{"formula": "NbW₃Pt₂Al₆", "sg": "R3m, No. 160", "xc": "AM05", "remark": "doubtful: it includes the strain energy of another functional's geometry", "energy of mixing from W2PtAl3 and Nb2PtAl3 in the R-3m structure [meV/atom]": -15.98}